Within DD-PBE0, chlorine incorporated in place of oxygen in an amorphous In-Ga-O network (In-to-Ga ratio of 3 to 1) (O site originally coordinated by two Ga at 1.84 and 1.88 Å and one In at 2.18 Å) (remark: a learned potential made the glass; not checked against measurements; one site in one model) is found to have an incorporation energy of ½Cl2 into the O vacancy (initial charge 0, final charge +1, Fermi energy at the CBM, negative if exothermic) of -1.44 eV and an incorporation energy of ½Cl2 into the O vacancy (initial charge +2, final charge +1, Fermi energy at the CBM, negative if exothermic) of -1.85 eV. Within DD-PBE0, nitrogen substituting for oxygen in amorphous indium gallium zinc oxide (In:Ga:Zn = 2:1:3) (O site originally coordinated by two Zn at 1.85 and 2.10 Å and one In at 2.15 Å) (remark: a learned potential made the glass; not checked against measurements, and a related check on crystals missed; one site in one model) is found to have an incorporation energy of ½N2 into the O vacancy (initial charge 0, final charge -1, Fermi energy at the CBM, negative if exothermic) of 1.00 eV and an incorporation energy of ½N2 into the O vacancy (initial charge +2, final charge -1, Fermi energy at the CBM, negative if exothermic) of 0.48 eV. chlorine incorporated in place of oxygen in the amorphous Ga2O3 network (in place of an O atom that had three Ga nearest neighbors at 1.83, 1.91 and 1.92 Å) was studied in DD-PBE0 (remark: a learned potential made the glass; not checked against measurements; one site in one model), where its incorporation energy of ½Cl2 into the O vacancy (initial charge 0, final charge +1, Fermi energy at the CBM, negative if exothermic) equals -0.50 eV and its incorporation energy of ½Cl2 into the O vacancy (initial charge +2, final charge +1, Fermi energy at the CBM, negative if exothermic) equals -2.96 eV. Within HSE06, the N_O defect in melt-quenched amorphous InGaZnO4 (quench rate: 3 K/ps) (mean across sites) (remark: a learned potential made the glass; not checked against measurements, and a related check on crystals missed) is found to have an incorporation energy of ½N2 into the O vacancy (initial charge 0, final charge -1, Fermi energy at the CBM, negative if exothermic) of 0.10 eV and an incorporation energy of ½N2 into the O vacancy (initial charge +2, final charge -1, Fermi energy at the CBM, negative if exothermic) of -0.20 eV. Within HISS, F on O's site in amorphous In-Ga oxide (In:Ga = 1:5) (at an O site originally bonded to Ga at 1.83 Å, Ga at 1.85 Å, In at 2.13 Å) (remark: a learned potential made the glass; not checked against measurements; one site in one model) is found to have an incorporation energy of ½F2 into the O vacancy (initial charge 0, final charge +1, Fermi energy at the CBM, negative if exothermic) of -3.79 eV and an incorporation energy of ½F2 into the O vacancy (initial charge +2, final charge +1, Fermi energy at the CBM, negative if exothermic) of -6.62 eV. chlorine substituting for oxygen in amorphous indium gallium zinc oxide (In:Ga:Zn = 3:1:1) (where the host O had one 1.83 Å bond to Ga and two bonds to In of 2.07 and 2.20 Å) was studied in HSE06 (relaxed in HSE06) (remark: a learned potential made the glass; not checked against measurements; one site in one model), where its incorporation energy of ½Cl2 into the O vacancy (initial charge 0, final charge +1, Fermi energy at the CBM, negative if exothermic) equals -1.14 eV and its incorporation energy of ½Cl2 into the O vacancy (initial charge +2, final charge +1, Fermi energy at the CBM, negative if exothermic) equals -1.31 eV. nitrogen substituting for oxygen in amorphous indium gallium zinc oxide (In:Ga:Zn = 4:1:1) (O site originally coordinated by two Ga at 1.85 and 1.87 Å and one In at 2.13 Å) was studied in r²SCAN (remark: a learned potential made the glass; not checked against measurements, and a related check on crystals missed; one site in one model), where its incorporation energy of ½N2 into the O vacancy (initial charge 0, final charge -1, Fermi energy at the CBM, negative if exothermic) equals 0.49 eV and its incorporation energy of ½N2 into the O vacancy (initial charge +2, final charge -1, Fermi energy at the CBM, negative if exothermic) equals 1.57 eV. Within DD-PBE0, fluorine substituting for oxygen in amorphous indium gallium zinc oxide (In:Ga:Zn = 5:1:6) (O site originally coordinated by Ga (1.90 Å), two Zn (1.97 and 2.12 Å) and In (2.11 Å)) (remark: a learned potential made the glass; not checked against measurements; one site in one model) is found to have an incorporation energy of ½F2 into the O vacancy (initial charge 0, final charge +1, Fermi energy at the CBM, negative if exothermic) of -4.49 eV and an incorporation energy of ½F2 into the O vacancy (initial charge +2, final charge +1, Fermi energy at the CBM, negative if exothermic) of -4.56 eV. Within r²SCAN, Cl on O's site in amorphous In-Ga-Zn oxide (In:Ga:Zn = 1:2:1) (mean over sites) (remark: a learned potential made the glass; not checked against measurements; the sites that gave a value needn't be typical) is found to have an incorporation energy of ½Cl2 into the O vacancy (initial charge 0, final charge +1, Fermi energy at the CBM, negative if exothermic) of -2.37 eV and an incorporation energy of ½Cl2 into the O vacancy (initial charge +2, final charge +1, Fermi energy at the CBM, negative if exothermic) of -2.42 eV. fluorine substituting for oxygen in amorphous indium gallium zinc oxide (In:Ga:Zn = 1:3:6) (where the host O had one 1.79 Å bond to Ga and two bonds to Zn of 1.90 and 2.00 Å) was studied in HSE06 (relaxed in HSE06) (remark: a learned potential made the glass; not checked against measurements; one site in one model; a lower form of another sort isn't counted), where its incorporation energy of ½F2 into the O vacancy (initial charge 0, final charge +1, Fermi energy at the CBM, negative if exothermic) equals -3.58 eV. Within DD-PBE0, Cl on O's site in amorphous In-Zn oxide (In:Zn = 2:1) (at an O site originally bonded to In at 2.13 Å, In at 2.17 Å, In at 2.18 Å, In at 2.24 Å) (remark: a learned potential made the glass; not checked against measurements; one site in one model) is found to have an incorporation energy of ½Cl2 into the O vacancy (initial charge +2, final charge +1, Fermi energy at the CBM, negative if exothermic) of -0.60 eV. fluorine incorporated in place of oxygen in an amorphous In-Ga-O network (In-to-Ga ratio of 2 to 1) (O site originally coordinated by two Ga at 1.92 and 1.94 Å and one In at 2.06 Å) was studied in DD-PBE0 (remark: a learned potential made the glass; not checked against measurements; one site in one model; includes a lasting rearrangement of the glass), where its incorporation energy of ½F2 into the O vacancy (initial charge 0, final charge +1, Fermi energy at the CBM, negative if exothermic) equals -4.15 eV and its incorporation energy of ½F2 into the O vacancy (initial charge +2, final charge +1, Fermi energy at the CBM, negative if exothermic) equals -3.85 eV. F on O's site in amorphous In-Ga-Zn oxide (In:Ga:Zn = 3:2:1) (at an O site originally bonded to Ga at 1.89 Å, Zn at 1.94 Å, In at 2.18 Å, In at 2.49 Å) was studied in r²SCAN (remark: a learned potential made the glass; not checked against measurements; one site in one model), where its incorporation energy of ½F2 into the O vacancy (initial charge 0, final charge +1, Fermi energy at the CBM, negative if exothermic) equals -5.06 eV and its incorporation energy of ½F2 into the O vacancy (initial charge +2, final charge +1, Fermi energy at the CBM, negative if exothermic) equals -4.73 eV. nitrogen incorporated in place of oxygen in an amorphous In-Ga-O network (In-to-Ga ratio of 1 to 1) (in place of an O atom that had three In nearest neighbors at 2.05, 2.06 and 2.09 Å) was studied in DD-PBE0 (remark: a learned potential made the glass; not checked against measurements, and a related check on crystals missed; one site in one model), where its incorporation energy of ½N2 into the O vacancy (initial charge 0, final charge -1, Fermi energy at the CBM, negative if exothermic) equals 0.77 eV and its incorporation energy of ½N2 into the O vacancy (initial charge +2, final charge -1, Fermi energy at the CBM, negative if exothermic) equals -1.29 eV. Within r²SCAN, N on O's site in amorphous In-Zn oxide (In:Zn = 5:1) (at an O site originally bonded to Zn at 1.90 Å, In at 2.09 Å, In at 2.22 Å) (remark: a learned potential made the glass; not checked against measurements, and a related check on crystals missed; one site in one model) is found to have an incorporation energy of ½N2 into the O vacancy (initial charge 0, final charge -1, Fermi energy at the CBM, negative if exothermic) of 0.59 eV and an incorporation energy of ½N2 into the O vacancy (initial charge +2, final charge -1, Fermi energy at the CBM, negative if exothermic) of 3.63 eV. nitrogen substituting for oxygen in amorphous indium gallium zinc oxide (In:Ga:Zn = 2:1:2) (where the host O had one 1.90 Å bond to Ga and two bonds to In of 2.04 and 2.11 Å) was studied in HSE06 (remark: a learned potential made the glass; not checked against measurements, and a related check on crystals missed; one site in one model), where its incorporation energy of ½N2 into the O vacancy (initial charge 0, final charge -1, Fermi energy at the CBM, negative if exothermic) equals 0.78 eV and its incorporation energy of ½N2 into the O vacancy (initial charge +2, final charge -1, Fermi energy at the CBM, negative if exothermic) equals 1.03 eV.